DFT results

Formula & Space group & Method & Bulk modulus K [GPa] \\
\hline
Pb2Cd2SeS3 & I4/mmm & MACE-MPA-0 (machine-learned potential) & 51 \\
In4TeSe2S & #156 & PBE+D3(BJ) & 28 \\
AgCuSn & I4/mmm & PET-MAD-S 1.6 (machine-learned potential) & 78 \\
CdCaAg4N2I2 & #139 & DFT-PBEsol & 81 \\
YNbSi4 & Amm2 & PET-OMAD-S (machine-learned potential) & 118 \\
CdMgO2 & #123 & PBE+D3 & 133 \\
Zn4Se3Te & Amm2 & PET-MAD-S 1.6 (machine-learned potential) & 56 \\
SnIn3AgCu3 & #25 & PET-OMat-S (machine-learned potential) & 63 \\
IrCo & #12 & MACE-MPA-0 (machine-learned potential) & 274 \\
NaKSe & #216 & DFT-r2SCAN & 21 \\
Pb2Al2La & #164 & DFT-PBE & 45 \\
FeCoPtNi & Pmmm & DFT-PBEsol & 231 \\
CoNi4Al3Si2 & Amm2 & MACE-MPA-0 (machine-learned potential) & 182 \\
ZnMg3SeS3 & #221 & SevenNet-l3i5 (machine-learned potential) & 71 \\
Cd8S4Te3Se & #156 & Stillinger-Weber (force field) & 51 \\
Na4SiGeO6 & Cm & SevenNet-l3i5 (machine-learned potential) & 58 \\